Calculated properties

We ran r²SCAN+U on KMoO2 [R-3m] and found that its volume per atom is 13.8 A^3/atom. When orthorhombic GeOsS [P2₁2₁2₁] is calculated with r²SCAN+rVV10, the formation energy of the most stable exchange antisite pair is 5.48 eV. We ran r2SCAN meta-GGA on a neutral N vacancy (V_N) in triclinic Th₅N₄H₈ [P1̄] and found that its change in net spin moment caused by a single vacancy is 0.00 Bohr magnetons. We ran HSE06 hybrid DFT on trigonal CaAs₂O₆ [P3̄1m] and found that its theoretical band gap is 5.71 eV. When orthorhombic WBaRaO₅ [Pnma] is calculated with r2SCAN meta-GGA, the elastic shear modulus is 45 GPa and the Young's modulus (Y) is 116 GPa. When triclinic Ca₃P₂O₈ [P1̄] is calculated with r2SCAN meta-GGA, the enthalpy of formation is -3.12 eV atom⁻¹. In experiments on Ca3P2O8 (beta, R3c), the formation enthalpy is -4120.8 kJ/mol (298.15 K). When monoclinic ZnIr₃Ti₂ [C2/m] is calculated with DFT (PBEsol), the volumetric mass density is 14.39 g cm⁻³, the E_compound − E_competing phases is 2 meV atom⁻¹ and the N(EF) is 0.31 per eV per atom. We ran r²SCAN+rVV10 on tetragonal Be₂Cu₅B₅Te₁₂ [I4̄] and found that its volumetric mass density is 6.15 g cm⁻³, its E_compound − E_competing phases is 126 meV atom⁻¹ and its atomization energy per atom is 3.71 eV atom⁻¹. When orthorhombic Pd₂Mn₃ [Pmmm] is calculated with r²SCAN+rVV10, the enthalpy of formation is -0.40 eV atom⁻¹. We ran HSE06 hybrid DFT on orthorhombic ScYCaO₄ [Pnma] and found that its theoretical Eg (direct) is 5.05 eV and its theoretical band gap with SOC is 5.05 eV. When hexagonal Mo₅N₆ [P6₃/mcm] is calculated with r2SCAN meta-GGA, the theoretical band gap is 0.00 eV. When monoclinic CuSi₁₇As₃ [Pm] is calculated with r2SCAN meta-GGA, the elastic shear modulus is 45 GPa and the Young's modulus (Y) is 112 GPa. When monoclinic CaN₇ [C2/m] is calculated with r2SCAN meta-GGA, the theoretical band gap is 0.00 eV. We ran r2SCAN meta-GGA on La16MnIr15O48 [P-1] and found that its bulk elastic modulus is 199 GPa. We ran HSE06 hybrid DFT on tetragonal Ga₂LiPN₄ [I4̄] and found that its theoretical band gap is 4.25 eV. When tetragonal CoMnSb [P4/nmm] is calculated with r2SCAN meta-GGA, the maximum on-site magnetic moment is 3.81 Bohr magnetons, the saturation magnetic polarisation Js is 1.18 T, the absolute spin polarisation at the Fermi level is 36 % and the energy gain of the FM state over the most stable alternative spin configuration is 7.8 meV per magnetic atom. In experiments on CoMnSb (Fm-3m superstructure of C1b), the saturation moment per atom is 1.27 μB (stoichiometric bulk sample). When tetragonal MgRb₂Br₄ [I4/mmm] is calculated with DD-r²SCANH with spin-orbit coupling, the smallest vertical gap relative to the band gap Eg, both from DD-r2SCANH is 0.17 eV. When orthorhombic VMgRbO₄ [Pnma] (start: r²SCAN) is calculated with G0W0 from r²SCAN, the minimum direct gap from r²SCAN-based G₀W₀ is 6.79 eV and the smallest vertical gap minus band gap by single-shot GW on r2SCAN orbitals is 0.00 eV. We ran r²SCAN+U, scaled to measurement on orthorhombic Zn₂GaO₅B [Pbam] (ion: Mn2+) and found that its Mn²⁺ luminescence energy from r2SCAN+U is 1.66 eV. When monoclinic CaSrN [C2/m] is calculated with vdW-DF-cx, the volumetric mass density is 3.03 g cm⁻³, the E_compound − E_competing phases is 4 meV atom⁻¹ and the N(EF) is 0.31 per eV per atom. When the (001) surface of Y2RuSi [Amm2] is calculated with r2SCAN meta-GGA, the E_surf is 0.99 J/m². When a Hg vacancy (V_Hg) in trigonal IrHg₃Br₉ [P3̄] is calculated with r²SCAN+rVV10, against HSE06's band edges, the acceptor transition level relative to the valence band maximum is 0.75 eV and the depth of the deepest CTL from the closest band edge is 1.06 eV. When monoclinic SbB₃O₆ [Cc] is calculated with r2SCAN meta-GGA, the bulk elastic modulus is 11 GPa. When orthorhombic CdYLaSe₄ (011) [Imma] is calculated with r²SCAN+rVV10 (remark: perhaps lowered by a distortion), the E_surf is 0.60 J/m². We ran r²SCAN+rVV10 on cubic SnTiOs₂ (100) [Fm3̄m] and found that its work function is 4.82 eV. When tetragonal Hf₂Al₂ScY₂NaO₁₂ [I4̄2d] is calculated with r2SCAN meta-GGA, the magnetic moment is 0.00 μB per atom. When trigonal ZnCuNaTe₂ (202̄1) [P3m1] is calculated with r2SCAN meta-GGA, the E_surf is 0.25 J/m². When orthorhombic Na₃AlO₄ [Imma] is calculated with r2SCAN meta-GGA, the theoretical Eg (direct) is 3.16 eV. When NaTaTe2 [P63/mmc] is calculated with r2SCAN meta-GGA, the volume per atom is 25.3 A^3/atom. When hexagonal WSi₂ is calculated with r²SCAN+rVV10, the volumetric mass density is 10.01 g cm⁻³, the E_compound − E_competing phases is 72 meV atom⁻¹ and the atomization energy per atom is 6.27 eV atom⁻¹. Measurements on it find a density of 10.12 g/cm³ (CrSi2 type (C40), X-ray density). We ran r²SCAN+rVV10 on tetragonal CsGe₂Nb₈Te₈ [P422] and found that its enthalpy of formation is -0.68 eV atom⁻¹. We ran r²SCAN+rVV10, with faces that a learned potential relaxed and DFT didn't on HfAsSe [P4/nmm] and found that its formation energy of a 5 nm nanoparticle from MLIP-relaxed slabs (no DFT relaxation) is -0.959 eV atom⁻¹.